Computed values

Ni(100) grown on SiO2(001) [I-42d] by r2SCAN+rVV10 → shortest nearest-neighbor distance across the interface 1.94 angstrom, interfacial dipole energy -1.81 eV
Im-3m Ta(110) on Pnma La2TiO5(100) by r2SCAN+rVV10 → shortest nearest-neighbor distance across the interface 2.09 angstrom, interfacial dipole energy 2.50 eV
Fm-3m TiN(100) on P42/mnm MgTa2O6(100) by r2SCAN+rVV10 → shortest nearest-neighbor distance across the interface 2.07 angstrom, interfacial dipole energy -2.04 eV
ThNi2(0001) grown on CsPbF3(100) by r2SCAN+rVV10 → shortest nearest-neighbor distance across the interface 2.26 angstrom, interfacial dipole energy 0.274 eV
Nb2Se(001) grown on RuSb2(101) by r2SCAN+rVV10 → shortest nearest-neighbor distance across the interface 2.50 angstrom, interfacial dipole energy -1.01 eV
NdMg2(100) grown on ZnSe2(100) by r2SCAN+rVV10 → shortest nearest-neighbor distance across the interface 2.58 angstrom, interfacial dipole energy -1.76 eV
ScS(100) grown on CaZn2As2(0001) by r2SCAN+rVV10 → shortest nearest-neighbor distance across the interface 2.53 angstrom, interfacial dipole energy -0.740 eV
Re(0001) grown on LiOH(001) by r2SCAN+rVV10 → shortest nearest-neighbor distance across the interface 2.26 angstrom, interfacial dipole energy 3.07 eV
Pm-3m ScPt3(100) on P21/m Y2S3(10-1) by r2SCAN+rVV10 → shortest nearest-neighbor distance across the interface 2.31 angstrom, interfacial dipole energy 1.32 eV
tetragonal MoO2(001) grown on CaHBr(001), lattice match 2 by r2SCAN+rVV10 → shortest nearest-neighbor distance across the interface 3.15 angstrom, interfacial dipole energy 0.387 eV
HfMo2(110) grown on ScPtSb(110) by r2SCAN+rVV10 → shortest nearest-neighbor distance across the interface 2.63 angstrom, interfacial dipole energy -0.122 eV
Co2FeAl(110) grown on AgIn5Se8(001) by r2SCAN+rVV10 → shortest nearest-neighbor distance across the interface 2.32 angstrom, interfacial dipole energy -0.465 eV
TaNi3(001) grown on Ge2Sb2Te5(0001) by r2SCAN+rVV10 → shortest nearest-neighbor distance across the interface 2.39 angstrom, interfacial dipole energy 0.503 eV
Fd-3m LaRu2(100) on I4/mmm BaO2(001) by r2SCAN+rVV10 → shortest nearest-neighbor distance across the interface 1.90 angstrom, interfacial dipole energy 0.276 eV
Fm-3m YP(100) on R-3m KLaTe2(01-12) by r2SCAN+rVV10 → shortest nearest-neighbor distance across the interface 3.12 angstrom, interfacial dipole energy -0.178 eV
LaGaO3(110) grown on ZnSiO3(100) by r2SCAN+rVV10 → shortest nearest-neighbor distance across the interface 1.93 angstrom
LiCoO2(10-14) grown on Cu3TaSe4(100) by r2SCAN+rVV10 → shortest nearest-neighbor distance across the interface 1.85 angstrom
TiRu(110) grown on t-ZrO2(100) by r2SCAN+rVV10 → shortest nearest-neighbor distance across the interface 2.05 angstrom, interfacial dipole energy 1.89 eV
TaSi2(10-10) grown on RuSb2(010) by r2SCAN+rVV10 → shortest nearest-neighbor distance across the interface 2.48 angstrom, interfacial dipole energy -0.787 eV
NbGe2(0001) grown on CuPN2(100) by r2SCAN+rVV10 → shortest nearest-neighbor distance across the interface 1.90 angstrom, interfacial dipole energy -0.805 eV
CoSi2(110) grown on polar orthorhombic ZrO2(110) by r2SCAN+rVV10 → shortest nearest-neighbor distance across the interface 1.71 angstrom, interfacial dipole energy 2.02 eV
ZnP2(001) grown on Si(100) by r2SCAN+rVV10 → shortest nearest-neighbor distance across the interface 2.26 angstrom, interfacial dipole energy -0.392 eV
P42/mnm RuO2(100) on P63/mmc Zr2N2S(0001) by r2SCAN+rVV10 → shortest nearest-neighbor distance across the interface 1.97 angstrom, interfacial dipole energy 0.674 eV
TiW(100) [bcc (100)] grown on MgV2O6(001) by r2SCAN+rVV10 → shortest nearest-neighbor distance across the interface 1.92 angstrom, interfacial dipole energy -0.880 eV
P41212 Ti5Si4(001) on Pnnm RuSb2(101) by r2SCAN+rVV10 → shortest nearest-neighbor distance across the interface 2.37 angstrom, interfacial dipole energy -1.26 eV
Nb(100) grown on hexagonal GaN(10-10) by r2SCAN+rVV10 → shortest nearest-neighbor distance across the interface 2.13 angstrom, interfacial dipole energy -0.358 eV
CsS(101) grown on Sc4C3(110) by r2SCAN+rVV10 → shortest nearest-neighbor distance across the interface 2.43 angstrom
ThSe(100) grown on LaCuO2(01-12) by r2SCAN+rVV10 → shortest nearest-neighbor distance across the interface 2.30 angstrom, interfacial dipole energy 0.816 eV
Au(111) grown on HfO2(011) [Pbca] by r2SCAN+rVV10 → shortest nearest-neighbor distance across the interface 2.21 angstrom, interfacial dipole energy 0.482 eV
Ca2Al2O5(010) grown on SiO2(001) [P41212] by r2SCAN+rVV10 → shortest nearest-neighbor distance across the interface 1.60 angstrom
MoO3(100) grown on cubic C(110) by r2SCAN+rVV10 → shortest nearest-neighbor distance across the interface 1.39 angstrom
P21/m HfTe3(001) on C2/m GaTe(20-1) by r2SCAN+rVV10 → shortest nearest-neighbor distance across the interface 3.75 angstrom, interfacial dipole energy -0.0194 eV